* NbCo2Al (Fm-3m), on the lattice of NbIr2Al: PBEsol computed energy gap 0.00 eV
* MgIn2SiO6 (R-3): MACE-MPA-0 (machine-learned potential) Voigt–Reuss–Hill shear modulus 87.17 GPa, Young's modulus E in the Hill approximation 219.1 GPa, elastic tensor component C11 315.1 GPa, elastic tensor component C12 122.7 GPa, elastic tensor component C13 57.16 GPa, elastic tensor component C33 265.9 GPa
* orthorhombic LaGaAsBi (C222₁): PET-MAD-S 1.6 (machine-learned potential) Voigt–Reuss–Hill shear modulus 31.76 GPa, Young's modulus E in the Hill approximation 81.02 GPa, ν_VRH 0.276, polycrystalline longitudinal elastic wave velocity v_l 3.657 km s⁻¹, polycrystalline transverse sound velocity 2.035 km s⁻¹, Debye temperature from elastic constants 225.9 K
* monoclinic Pd-Cu compound Pd₆Cu (C2/m): MACE-MPA-0 (machine-learned potential) V/N 15.1 Å³ per atom
* tetragonal Sr₃Sc₂O₆ (strontium scandium oxide) (I4/mmm), +2.25% shear, axes [100] and [001]: HSE06 computed energy gap 4.04 eV
* orthorhombic MgZnGa₂Al₂O₈ (Imm2), -1.5% isotropic strain within the (001) plane: r2SCAN+D4 V/N 9.7 Å³ per atom
* monoclinic SnBi₄S₇ (tin bismuth sulfide) (Cm), ε_[100] = -4.5%, uniaxial: HSE06 computed energy gap 0.84 eV
* rhombohedral RuCo₂Ni₂Si₁₀ (ruthenium cobalt nickel silicide) (R3m): AM05 computed energy gap 0.00 eV
* orthorhombic Nb-Ag compound Nb₅Ag (Cmmm), ε_[001] = -1.6%, uniaxial: r²SCAN d_max from Ag to its first coordination shell 3.317 Å, mean lateral strain ε_lat 0.582 %
* rock-salt mercury(II) telluride, 3 GPa: r²SCAN unit-cell edge length a 5.997 Å, crystallographic density D_x 10.11 g/cc, average nearest-neighbor distance 2.999 Å, distance from mercury to the closest atom in its first coordination shell 2.999 Å, d_max from Hg to its first coordination shell 2.999 Å, (V − V_0)/V_0 -4.841 %; vs measured: HgTe (coloradoite, F-43m) at ambient pressure: density 8.09 g/cm³ (calculated from X-ray cell)
* tetragonal Cu₃GaTe₄ (copper gallium telluride) (I-42m): PBEsol V/N 25.4 Å³ per atom
* trigonal AgSnGaF₆ (silver tin gallium fluoride) (P3): HSE06 computed minimum direct band gap 5.266 eV